Computed values

Q: What does r2SCAN meta-GGA give for Ga4CoCuS8 (C2, #5)?
A: The maximum atomic magnetic moment μ_max is 2.08 μB, the saturation magnetisation μ_0M_s is 0.08 T, the abs(P(EF)) is 82 % and the energy change from FM to the most stable non-FM ordering is 22 meV per magnetic atom.

Task: estimate the r2SCAN+U+rVV10 result for VNiBr6 (R-3, #148).
Answer: enthalpy of formation -0.64 eV/atom

Q: What does r2SCAN+rVV10 give for Ta2WSe (P4/nmm)?
A: The enthalpy of formation is -0.38 eV/atom.

Task: estimate the DFT (PBE) result for Ce3TiP5 (P63/mcm).
Answer: maximum atomic magnetic moment μ_max 0.40 μB, saturation magnetisation μ_0M_s 0.10 T, abs(P(EF)) 71 % and energy change from FM to the most stable non-FM ordering 8 meV per magnetic atom

Task: estimate the r2SCAN+U result for MnFeO3 (C2).
Answer: theoretical density 5.19 g/cc
Experimentally, MnFeO3 (bixbyite, Ia-3) has a density of 5.032 g/cm³ (X-ray).

Q: What does r2SCAN meta-GGA give for elpasolite InLiK2F6?
A: The enthalpy of formation is -3.03 eV/atom.

Q: What does r2SCAN meta-GGA give for ZnPtPdLi (F-43m, #216)?
A: The volume per atom is 13.4 Å³/atom.

Task: estimate the DFT (PBE) result for ZnCuLaP2 (P2_1/c, #14).
Answer: enthalpy of formation -0.81 eV/atom

Task: estimate the DFT (PBE) result for LuPbRbF6 (Pc, #7).
Answer: net spin moment 0.00 μB/atom

Task: estimate the r2SCAN+rVV10 result for AuMgGd (P-62m, #189) (remark: the magnetic order is undecided).
Answer: maximum atomic magnetic moment μ_max 7.22 μB, saturation magnetisation μ_0M_s 1.33 T, abs(P(EF)) 2 % and energy change from FM to the most stable non-FM ordering 3 meV per magnetic atom

Task: estimate the r2SCAN meta-GGA result for NbMg2N3 (P-3m1, #164).
Answer: theoretical density 4.69 g/cc, energy above the lowest-energy combination of other phases 219 meV atom⁻¹, cohesive energy of the solid 5.06 eV/atom and density of states at the Fermi level 0.32 per eV per atom

Task: estimate the r2SCAN+rVV10 result for Tc2GaLiO6 (R3, #146).
Answer: maximum atomic magnetic moment μ_max 1.60 μB, saturation magnetisation μ_0M_s 0.00 T and energy change from FM to the most stable non-FM ordering -129 meV per magnetic atom

Q: What does DFT (PBE) give for SmTe (Fm-3m, #225)?
A: The volume per atom is 30.9 Å³/atom.

Q: What does r2SCAN meta-GGA give for CaNa2GeO4 (I-42m, #121)?
A: The theoretical density is 3.12 g/cc, the energy above the lowest-energy combination of other phases is 73 meV atom⁻¹ and the cohesive energy of the solid is 4.64 eV/atom.

Task: estimate the DFT (PBE) result for WNi4 (I4/m).
Answer: enthalpy of formation -0.11 eV/atom

Q: What does r2SCAN+rVV10 give for FeAgTl2Br6 (I4/m, #87)?
A: The net spin moment is 0.00 μB/atom.

Q: What does HSE06 hybrid DFT give for HfF4 (I4/mmm, #139)?
A: The calculated lowest direct bandgap is 7.53 eV.

Q: What does r2SCAN meta-GGA give for Gd4O2N3H (R3m, #160)?
A: The theoretical density is 8.40 g/cc, the energy above the lowest-energy combination of other phases is 87 meV atom⁻¹ and the cohesive energy of the solid is 5.99 eV/atom.

Task: estimate the r2SCANh result for TiPbBa2O6 (Amm2, #38).
Answer: enthalpy of formation -2.65 eV/atom

Task: estimate the r2SCAN+rVV10 result for CrCuTlF6 (C2/c, #15).
Answer: current spin polarization along the optimal direction 0.0 %, maximal altermagnetic spin-splitting energy 0.00 eV and average AM spin splitting 0.000 eV

Q: What does r2SCAN meta-GGA give for V5Sb4 (I4/m, #87) (no spin)?
A: The volume per atom is 18.6 Å³/atom.

Task: estimate the r2SCAN meta-GGA result for Fe2Zr3Ge3 (Cmcm, #63).
Answer: calculated bandgap 0.00 eV

Task: estimate the HSE06 hybrid DFT result for RbTl3PbS3 (P21/m).
Answer: calculated bandgap 1.22 eV

Task: estimate the r2SCAN meta-GGA result for Zn3Zr5 (P6_3/mcm, #193).
Answer: enthalpy of formation -0.18 eV/atom